Calculated properties

With r2SCAN meta-GGA, we obtain for interstitial Nb (Nb$_{\mathrm{i}}$) in pentatitanium trisilicide (space group P6$_3$/mcm) (remark: not checked against measurements; it pushes an atom of Ti off its site) an E$_{sol}$(Nb) vs. bulk Nb of 2.98 eV. Calculations on a substitutional Au impurity at the Hf site (Au$_{\mathrm{Hf}}$) in ordered Hf$_{0.5}$Zr$_{0.5}$O$_2$ (space group Pc) (total magnetic moment 1 μB for q = -4 and 0 μB for q = -5, metastable configuration at q = -4) with HISS (remark: one charge is never the lowest (negative U); it has rearranged away from the named sites; an unsure charge correction; such values missed their lab check) yield a PL band width W(0 K) for electron capture by the -4 state of 0.48 eV. With DD-PBE0 on HSE06 geometries, we obtain for a substitutional Cr impurity at the Al site (Cr$_{\mathrm{Al}}$) in wurtzite aluminium nitride (charge +2, spin 1/2, about Cs symmetry, nucleus: Al with 4 N at 1.86 to 1.99 Å, 3.11 Å from the atom with the most spin, mean of 4 alike) (remark: the isotropic part lacks core polarization) a ²⁷Al Fermi contact coupling A$_{iso}$ of 13.0 MHz and a ²⁷Al anisotropic hyperfine constant b (A∥ = a + 2b) of 1.41 MHz. With LAK on r2SCAN geometries, we obtain for an In atom (bonded to 6 O at 2.05 to 2.60 Å) in amorphous In-Ga-Zn-O (In:Ga:Zn = 1:3:6) (sample 5, generated by quenching, no defect introduced) (remark: such values missed their lab check, which had only other elements; a learned potential made the glass) a QCC C_Q for In-115 of -331 MHz. Calculations on the reaction SiH2CH3* + H* → SiH2* + CH4(g) (elimination from an adsorbed fragment; the group's CH3 leaves with the other site's H) at neighbouring atoms of two dimers in one row (Ge-SiH2CH3 and Ge-H) on otherwise H-saturated Ge(001)(2×1) (A = 2.56 nm² per surface cell) with rev-vdW-DF2//r2SCAN+rVV10 (remark: not checked against measurements) yield a reaction energy to infinitely separated products (best site among those sampled) of 0.65 eV. Calculations on SiH$_2$I$_2$* dissociation to SiH$_2$I* + I* over I-precovered (5.6 nm⁻²), Si-terminated tetragonal MoSi$_2$(112) (in-plane cell area 1.24 nm²) with r2SCAN+rVV10//rev-vdW-DF2 (remark: the same calculation in rev-vdW-DF2 missed its lab check on clean surfaces' barriers; the barrier may be far too high, as the path may not begin at the reactant's lowest pose; the surface itself rearranges; the layer rearranges into a higher form than its reference, and a lower one may exist; the search may have missed a lower arrangement of the layer; it binds differently on the clean surface) yield a transition-state destabilization relative to the clean surface, both energies referenced to the gas (positive = less stable) of 1.28 eV. With r2SCAN meta-GGA, we obtain for an additional Ar atom in a-Ti$_{37}$Al$_{27}$C$_{36}$ (in one cell, at the highest saddle of the easiest endless path, with nearby atoms Al 2.55, Al 2.60, Al 2.65, Al 2.85, Al 3.07, Al 3.11, Al 3.22, Ti 3.45, Ti 3.56 Å away) (remark: a learned potential made the glass; no mode is imaginary here, as the unstable one also moves the host) a frequency of the lowest of three localized Ar vibrations with the host held fixed of 117 1/cm, a partial-Hessian vibrational frequency (only the Ar atom displaced, middle of three modes) of 197 1/cm and a ν$_{max}$ of the three Ar modes (host fixed) of 240 1/cm. Calculations on polar orthorhombic (Pca21) ZrO2 with La on 12.5% of the cation sites and W on 6.25% of the cation sites (stress-free, one quasi-random Zr26La4W2O64 cell) with r2SCAN+rVV10 yield a V per cation of 35.45 Å^3 and a d$_{polar}$, anion average, referenced to fluorite sites of 0.255 angstrom. With ωB97M-V/SMD//B3LYP-D4, we obtain for Si–O scission (cluster: Si(CH$_3$)$_2$(OH)-OSiH$_3$, model for: low-k OSG, etchant: aq. H$_2$PO$_4$⁻) (associative pathway, 3 additional explicit waters, etchant concentration 1 mol/L) (remark: this method missed its lab check) a relative Gibbs energy of the pre-reactive complex (25 °C, separated reactants as zero) of 12.4 kJ mol⁻¹, a relative free energy ΔG of the adduct IM1 at 25 °C (separated reactants taken as zero) of 92.4 kJ mol⁻¹, a Gibbs free energy of the second transition state (H transfer) relative to the separated reactants at 25 °C of 98.8 kJ mol⁻¹, a ΔG of the second intermediate vs. separated reactants (adduct, 25 °C) of 68.6 kJ mol⁻¹, a Gibbs free energy change from the isolated reactants to transition state 3 (silicon–oxygen bond scission) at 25 °C of 96.5 kJ mol⁻¹ and a Gibbs free energy change from the separated reactants to the product complex at 25 °C of 20.6 kJ mol⁻¹. Calculations on zinc at the Σ11 [1$\bar{1}$0](113) symmetrical tilt grain boundary in body-centered cubic molybdenum (GB solute coverage = 1.01 atoms nm⁻²) with r2SCAN meta-GGA (remark: this method missed its lab check) yield a minimum segregation energy over all sites, relative to the most stable bulk Mo site (negative if bound) of -0.72 eV. With r2SCAN+rVV10 on rev-vdW-DF2 geometries, we obtain for an ordered monolayer of the thiol C10H5F17S (R-SH → RS* + ½ H2, R = 1H,1H,2H,2H-perfluorodecyl) on bare Pd(111) (3.81 molecules per nm², 1 per cell) (remark: not checked against measurements; r2SCAN+rVV10's magnetism here may be an artefact) a grafting energy per molecule from the vapour onto the ungrafted surface (favourable when negative) of -2.53 eV and a Φ$_{bare}$ of 5.35 eV. With r2SCAN molecular dynamics, we obtain for the recoil ejection of H from the surface of HCl-modified H:Si$_{0.5}$Ge$_{0.5}$(100)-(2×1) (1.6 added HCl/nm², originally one H per dimer atom) (PKA: H with 1 H–Ge bond to the surface, depth from topmost atom: 0.49 Å, E$_{PKA}$ = 3.315 eV, direction: outward normal, cell: 1.22 nm², temperature: 0 K, one trajectory) a height gained by the hydrogen atom after 2.26 fs of 0.53 angstrom, a height gained by the hydrogen atom after 5.29 fs of 1.05 angstrom, a height gained by the hydrogen atom after 9.86 fs of 1.56 angstrom and a height gained by the hydrogen atom after 16.39 fs of 2.06 angstrom. With B3LYP-D4/C-PCM with no outer waters, we obtain for aqueous-phase [Ni(NH$_3$)$_4$(H$_2$O)$_2$]3+ (octahedrally coordinated, doublet spin state) a harmonic frequency of the highest-energy normal mode of 3810 1/cm. Calculations on Be on Zr's site in monoclinic ZrO2 (space group P21/c) (charge -1, spin 1/2, about C1 symmetry, nucleus: O with 3 Zr at 2.12 to 2.27 Å and 1 O at 2.19 Å, with the most spin) with DD-PBE0 on HSE06 geometries (remark: this charge is never the stable one) yield a ¹⁷O isotropic hyperfine coupling constant of -33.9 MHz, an A$_{dip}$(¹⁷O) (A∥ = A$_{iso}$ + 2A_dip) of -100 MHz, a ¹⁷O C$_Q$ of -10.4 MHz and a N↑ − N↓ in the atom's Voronoi cell of 0.640 electrons. With HISS, we obtain for S on O's site next to interstitial H in alpha-quartz SiO2 (space group P3221) (net spin 1 μB at charge +2 and 0 μB at charge +1, in a metastable form at charge +1) (remark: the same atoms are lower as another defect; the pair isn't bound at some charges; such values missed their lab check) a PL band width W(0 K) for electron capture by the +2 state of 0.62 eV. Calculations on a Zn atom (bonded to 4 O; 2.89 Å from the defect) at interstitial H (charge +1; as a hydroxyl; nearest metals Ga at 2.3 Å, Ga at 2.4 Å, Zn at 2.5 Å, Zn at 2.9 Å and Ga at 3.1 Å) in amorphous In-Ga-Zn-O (In:Ga:Zn = 1:3:2) with HSE06 on r2SCAN geometries (remark: such values missed their lab check; a learned potential made the glass; includes a lasting rearrangement of the glass) yield a ⁶⁷Zn C_Q of 15.0 MHz.